Simulation summary

GaAl4P2As3 (space group I-4m2)
functional: DSH
calculated minimum direct band gap: 2.494 eV

CuAu-type copper indium sulfide, (001) in-plane biaxial strain of +1.6%, no out-of-plane cell relaxation
functional: GW (G0W0 from HSE06)
calculated band gap: 0.90 eV
expt.: unstrained CuInS2 (chalcopyrite, I-42d): band gap = 1.53 eV

In2Si2O7 (space group P21/m), -0.75% uniaxial strain along [100]
functional: DFT (PBEsol)
calculated band gap: 2.28 eV

trigonal GaCrF<sub>6</sub> (space group P-3)
functional: DFT (r2SCAN)
formation energy from the elements: -2.98 eV atom⁻¹

monoclinic Tl<sub>2</sub>Te<sub>5</sub> (space group C2/m)
functional: hybrid DFT (HSE06)
remark: doubtful
calculated minimum direct band gap: 0.751 eV

orthorhombic In<sub>2</sub>TeO<sub>6</sub> (indium tellurate) (space group Cmce)
functional: MACE-MPA-0+D3(BJ) (machine-learned potential)
remark: without LO-TO splitting
highest phonon wavenumber at q = 0 (without LO–TO splitting): 755 cm⁻¹

orthorhombic Cu<sub>6</sub>Rh (space group Fmmm)
functional: DFT (PBEsol)
formation energy from the elements: 0.08 eV atom⁻¹

Nb2FeNi9 (space group P4/mmm)
functional: MACE-MPA-0 (machine-learned potential)
lowest Γ-point phonon frequency excluding acoustic modes (imaginary reported as negative): 96.97 cm⁻¹

Mo3Al4 (space group I4/mmm)
functional: PET-OMat-S (machine-learned potential)
bulk modulus B: 154 GPa

rhombohedral InYS<sub>2</sub> (space group R-3m)
functional: PET-MAD-S 1.6 (machine-learned potential)
bulk modulus B: 50 GPa

hexagonal Pd<sub>3</sub>YbB<sub>2</sub> (space group P6/mmm)
functional: hybrid DFT (HSE06)
DOS within ~0.2 eV of E<sub>F</sub>: 0.242 states/eV per atom

Pb6STe5 (space group C2/m), -1% biaxial strain in the (010) plane
functional: DFT (r2SCAN)
longest S–X distance (X = first-shell neighbor): 3.073 angstrom
strain perpendicular to the (010) plane: 0.694 %